DFT results

## Hf(NMe2)4 adsorbed on bare bixbyite In2O3(111), coverage 0.56 × 10¹⁴ cm⁻², molecular state
r2SCAN+rVV10 results
net Bader charge of the adsorbate: 0.19 e
ΔE_vac on adsorption: -0.66 eV

## Al(CH3CH(CH2)CH3)(EtCp) adsorbed on Al-terminated RuAl(100)
rev-vdW-DF2 results
net Bader charge of the adsorbate: -1.10 e
work function change upon adsorption at one adsorbate per 1.61 nm²: -0.09 eV
highest harmonic vibrational frequency of the adsorbate: 3071 cm⁻¹

## Hf(OiPr)4 adsorbed on β-Si3N4(0001) with 6.0 NH2 and 6.0 NH per nm², coverage 0.67 × 10¹⁴ cm⁻², molecular state
r2SCAN+rVV10 results
net Bader charge of the adsorbate: -0.06 e
ΔE_vac on adsorption: 0.24 eV

## Rh(CH2CHCH2)2(CH2CHCH) on Rh(111)
rev-vdW-DF2 results
net Bader charge of the adsorbate: -0.23 e
work function change upon adsorption at one adsorbate per 1.57 nm²: -0.89 eV
highest harmonic vibrational frequency of the adsorbate: 3105 cm⁻¹

## MoCl4 adsorbed on Mo(110) precovered with 10.7 O per nm², 1.12 nm² cell
rev-vdW-DF2 results
remark: it may split as it lands; a ligand has nearly left the adsorbed molecule; the layer has a lower arrangement that the search missed
net Bader charge of the adsorbate: -0.66 e
ΔWF on adsorption: 0.35 eV
highest harmonic vibrational frequency of the adsorbate: 363 cm⁻¹

## HfCl4 adsorbed on bare Ta(110), coverage 0.81 per nm², intact
r2SCAN+rVV10 results
remark: partly dissociated, with a bond stretched by over 18%
net Bader charge of the adsorbate: -1.59 e
adsorbate-induced work-function shift, Δφ: -0.72 eV

## HF adsorbed on an amorphous Al2O3 surface carrying 7.2 F per nm², coverage 0.90 × 10¹⁴ cm⁻², molecular state
r2SCAN+rVV10 results
remark: one small patch, and a learned potential made the glass; the surface is metastable, as it has a lower form; at best metastable, as a reacted form is lower in r2SCAN+rVV10; a bond of the surface opens
net Bader charge of the adsorbate: -0.05 e
ΔE_vac on adsorption: 0.04 eV

## Ti(C2H4)I3 on the γ-TiAl(110) surface terminated by Al
rev-vdW-DF2 results
remark: some starts fell apart, so it may be short-lived
net Bader charge of the adsorbate: -2.08 e
work function change upon adsorption at one adsorbate per 1.37 nm²: 0.24 eV
highest harmonic vibrational frequency of the adsorbate: 2982 cm⁻¹

## surface-bound MoON on (001)-oriented, Mo/N-terminated beta-phase Mo2N
rev-vdW-DF2 results
net Bader charge of the adsorbate: -1.07 e
work function change upon adsorption at one adsorbate per 1.08 nm²: 0.13 eV
highest harmonic vibrational frequency of the adsorbate: 759 cm⁻¹

## SF6/chlorinated rutile-TiO2(110) (Cl_t 2.6 nm⁻², Cl_br 2.6 nm⁻²), coverage 0.87 × 10¹⁴ cm⁻², molecular state
r2SCAN+rVV10 results
net Bader charge of the adsorbate: -0.03 e
ΔE_vac on adsorption: -0.30 eV

## SiF adsorbed on Si/Ti-terminated Ti5Si3(0001)
rev-vdW-DF2 results
remark: the program warned about an electronic state
net Bader charge of the adsorbate: -0.70 e
work function change upon adsorption at one adsorbate per 1.44 nm²: 0.35 eV
highest harmonic vibrational frequency of the adsorbate: 810 cm⁻¹

## trifluoroacetylacetone (enol) adsorbed on Ru(0001), with a quarter layer of O in hcp hollows (2×2), coverage 0.99 per nm², intact
r2SCAN+rVV10 results
net Bader charge of the adsorbate: -0.53 e
adsorbate-induced work-function shift, Δφ: -0.44 eV

## Ni(CH3NC(CH2)NCH3)(Me-amd) adsorbed on Si-terminated NiSi2(111), Me-amd: N,N'-dimethylacetamidinate
rev-vdW-DF2 results
net Bader charge of the adsorbate: -1.78 e
work function change upon adsorption at one adsorbate per 1.54 nm²: -1.20 eV
highest harmonic vibrational frequency of the adsorbate: 3058 cm⁻¹

## atomic I adsorbed on Si-terminated CoSi2(111) precovered with 6.3 I per nm², lateral cell area: 1.12 nm²
rev-vdW-DF2 results
net Bader charge of the adsorbate: -0.29 e
ΔWF on adsorption: -0.10 eV
highest harmonic vibrational frequency of the adsorbate: 118 cm⁻¹

## 1,3-dimethylimidazol-2-ylidene adsorbed on diamond(100)-(2×1), with one H on each dimer atom, coverage 0.99 × 10¹⁴ cm⁻², molecular state
r2SCAN+rVV10 results
net Bader charge of the adsorbate: 0.00 e
ΔE_vac on adsorption: -0.08 eV

## BCl3 adsorbed on an amorphous SiO2 surface carrying 4.1 F per nm², coverage 0.69 × 10¹⁴ cm⁻², molecular state
r2SCAN+rVV10 results
remark: one small patch, and a learned potential made the glass; the surface is metastable, as it has a lower form; at best metastable, as a reacted form is lower in r2SCAN+rVV10
net Bader charge of the adsorbate: 0.02 e
ΔE_vac on adsorption: -0.03 eV

## HCOOH adsorbate on non-crystalline HfO2 with an areal density of 6.7 OH groups per nm², coverage 0.84 × 10¹⁴ cm⁻², molecular state
r2SCAN+rVV10 results
remark: one small patch, and a learned potential made the glass; at best metastable, as a reacted form is lower in r2SCAN+rVV10
net Bader charge of the adsorbate: -0.05 e
ΔE_vac on adsorption: -0.11 eV

## atomic O adsorbed on Si-terminated tetragonal MoSi2(112) precovered with 12.1 O per nm², lateral cell area: 1.24 nm²
rev-vdW-DF2 results
remark: the surface itself rearranges; the layer rearranges into a higher form than its reference, and a lower one may exist; the layer has a lower arrangement that the search missed; may include a further rebuilding of the surface
net Bader charge of the adsorbate: -1.59 e
ΔWF on adsorption: 0.18 eV
highest harmonic vibrational frequency of the adsorbate: 753 cm⁻¹

## CH3CH2CH on Co(0001)
rev-vdW-DF2 results
net Bader charge of the adsorbate: -0.40 e
work function change upon adsorption at one adsorbate per 0.85 nm²: -0.60 eV
highest harmonic vibrational frequency of the adsorbate: 3013 cm⁻¹

## SiF2 on 1 ML H-capped Si(111) (one H atop each top Si), coverage 0.87 × 10¹⁴ cm⁻², molecular state
r2SCAN+rVV10 results
net Bader charge of the adsorbate: -0.05 e
ΔE_vac on adsorption: 0.23 eV

## Al(C2H5)Cp adsorbed on Al/Ir-terminated IrAl(110)
rev-vdW-DF2 results
net Bader charge of the adsorbate: 0.29 e
work function change upon adsorption at one adsorbate per 1.02 nm²: -0.89 eV
highest harmonic vibrational frequency of the adsorbate: 3069 cm⁻¹

## CH3CCHC(CH2)O adsorbed on Al/Co-terminated CoAl(110)
rev-vdW-DF2 results
net Bader charge of the adsorbate: -1.68 e
work function change upon adsorption at one adsorbate per 0.91 nm²: -0.59 eV
highest harmonic vibrational frequency of the adsorbate: 3043 cm⁻¹

## O adatom on GaN(0001) with 0.75 ML NH2 and 0.25 ML NH3 (per top-layer Ga atom), coverage of 0.95 × 10¹⁴ cm⁻²
r2SCAN+rVV10 results
remark: the slab has an unscreened polarization field
net Bader charge of the adsorbate: -0.77 e
ΔE_vac on adsorption: 0.49 eV
size of the Hirshfeld-partitioned spin moment on the adsorbed species: 0.00 Bohr magnetons

## ClF3 adsorbed on hydroxylated hexagonal La2O3(0001), with 10.0 OH per nm², coverage 0.83 per nm², intact
r2SCAN+rVV10 results
remark: one of several forms of this termination; the surface is metastable, as it has a lower form; at best metastable, as a reacted form is lower in r2SCAN+rVV10
net Bader charge of the adsorbate: -0.62 e
ΔE_vac on adsorption: 1.19 eV

## atomic C adsorbed on Si-terminated C49-TiSi2(021) (axes a < c < b)
rev-vdW-DF2 results
net Bader charge of the adsorbate: -2.25 e
work function change upon adsorption at one adsorbate per 1.36 nm²: -0.06 eV
highest harmonic vibrational frequency of the adsorbate: 910 cm⁻¹

## atomic H adsorbed on hydroxylated MgO(111), with 13.1 bridging OH per nm², coverage 1.09 per nm²
r2SCAN+rVV10 results
remark: the program warned about an electronic state; a self-trapped state could be lower; the gap nearly closes, so it's sensitive to the cell and method
net Bader charge of the adsorbate: 0.62 e
ΔE_vac on adsorption: 0.89 eV
size of the Hirshfeld-partitioned spin moment on the adsorbed species: 0.02 Bohr magnetons

## Rh(C2H4)2/RhSi(011) (MnP-type, Si-terminated, axes b < a < c)
rev-vdW-DF2 results
net Bader charge of the adsorbate: -0.19 e
work function change upon adsorption at one adsorbate per 1.58 nm²: -0.44 eV
highest harmonic vibrational frequency of the adsorbate: 3129 cm⁻¹

## ZrCl4 on the bare tungsten (110) surface, coverage 0.88 × 10¹⁴ cm⁻², molecular state
r2SCAN+rVV10 results
remark: partly dissociated, with a bond stretched by over 18%
net Bader charge of the adsorbate: -1.02 e
adsorbate-induced work-function shift, Δφ: -0.63 eV

## CCC on Ni(111)
rev-vdW-DF2 results
net Bader charge of the adsorbate: -0.97 e
work function change upon adsorption at one adsorbate per 0.85 nm²: 0.06 eV
highest harmonic vibrational frequency of the adsorbate: 1494 cm⁻¹

## PO adsorbed on Ru/Si-terminated CsCl-type RuSi(110)
rev-vdW-DF2 results
net Bader charge of the adsorbate: -0.86 e
work function change upon adsorption at one adsorbate per 0.97 nm²: 0.23 eV
highest harmonic vibrational frequency of the adsorbate: 698 cm⁻¹

## Al(iPr-amd) adsorbed on Al/Ni-terminated NiAl(110), iPr-amd: N,N'-diisopropylacetamidinate
rev-vdW-DF2 results
net Bader charge of the adsorbate: 0.96 e
work function change upon adsorption at one adsorbate per 1.64 nm²: -1.09 eV
highest harmonic vibrational frequency of the adsorbate: 3093 cm⁻¹

## adsorption system of RuO4 on hydroxylated ZrO2(-111) (monoclinic phase), 4.5 bridging OH nm^-2, coverage 0.75 × 10¹⁴ cm⁻², molecular state
r2SCAN+rVV10 results
remark: a bond of the surface opens
net Bader charge of the adsorbate: -0.38 e
ΔE_vac on adsorption: 0.45 eV